crystal & symmetry & system & functional & density of states within about 0.4 eV of the Fermi level [states/eV per atom] \\
\hline
Nb₃Au₂ & I4/mmm, tetragonal & lithium atom occupying a gold lattice site, 1 out of 10 & r2SCAN & 0.615 \\
SrPd2SnAs & Cmme & Pb substituting for As, 1 in 6 & AM05 & 0.491 \\
NiCu5Al6 & Cmmm & neutral Al vacancy (next to 6 Al, 6 Cu and 2 Ni), 36-atom cell & AM05 & 0.238 \\
TaPtS₂Se₂ & P3m1, trigonal & iron atom occupying a tantalum lattice site, 1 out of 4 & vdW-DF-cx & 0.247 \\